First-principles data

Q: What does optB86b-vdW give for AlNiPt₂ (P4/mmm)?
A: The calculated E_gap is 0.0 eV.

Q: What does HSE06 give for HgAg₂GeTe₄ (I4̄) ((001) in-plane biaxial strain of -1.5%)?
A: The calculated E_gap is 0.5 eV.

Task: estimate the revTPSS result for WMo₃N₄ (P6̄m2) (under uniaxial strain of +1.6% in the [112̄0] direction, other dimensions fixed).
Answer: calculated E_gap 0.0 eV

Q: What does PBEsol+D3(BJ) give for ZnBeGe₂As₄ (I4̄)?
A: The calculated E_gap is 0.6 eV.